Simulation summary

formula	case	method	remark	(+2/0) charge transition level above the VBM of amorphous Si3N4 [eV]
N dangling bond (backed by two Si) with S in place of the N near the interface of SiO2 on Si3N4	within non-crystalline Si3N4, 4.4 Å from interface no. 1	HISS	one site in one model; the glass itself may hold the carrier; the same calculation in HSE06 missed its lab check	0.60